DFT results

When YZr2N3 (I4/mmm) is calculated with DFT-r2SCAN (remark: without LO-TO splitting), the highest optical phonon frequency at Γ is 499 cm⁻¹.
When WMo2Ni (I4/mmm) is calculated with AM05, the electronic DOS in a window of about ±0.2 eV centered on the Fermi energy is 0.872 states/eV per atom and the Fermi-surface average of v$_{F}$ is 4.041 10⁵ m/s.
We ran DFT-r2SCAN on Sr$_{2}$HgO$_{3}$ (R$\bar{3}$m, #166) and found that its heat of formation is -2.23 eV per atom.
We ran DFT-r2SCAN on BaSrTe2 (R3m) and found that its cell parameter a is 4.764 Å, its lattice parameter c is 24.94 Å, its density is 4.878 g/cm^3 and its mean distance to the closest neighbouring atom is 3.402 Å.
We ran DFT-r2SCAN on potassium hydrogen sulfide (KHS) (P2$_{1}$/m, #11) (+1.2% biaxial strain in the (001) plane) and found that its theoretical electronic band gap is 3.83 eV.
We ran DFT-PBEsol on BeCd$_{2}$Hg$_{2}$Se$_{5}$ (I$\bar{4}$m2, #119) and found that its volume is 25.9 Å³ per atom.
We ran HISS on Rb$_{2}$CaMgF$_{6}$ (Fm$\bar{3}$m, #225) and found that its volume is 15.3 Å³ per atom.
When CaMgAgY (F-43m) (+3.6% uniaxial strain along [110], other dimensions held) is calculated with PET-OMat-S (machine-learned potential) (remark: without LO-TO splitting), the highest optical phonon frequency at Γ is 216 cm⁻¹.
When Sn4SSe2Te (Cmmm) is calculated with DFT (LDA), the heat of formation is -0.48 eV per atom.
We ran DFT-r2SCAN on Y4PbGe7 (Cm) and found that its volume is 22.5 Å³ per atom.
When Ga$_{2}$InAsS$_{3}$ (Cm, #8) is calculated with DFT-r2SCAN, the volume is 24.0 Å³ per atom.
We ran PBE0 on LiAg$_{2}$NbSe$_{2}$S$_{2}$ (P2, #3) and found that its volume is 29.3 Å³ per atom.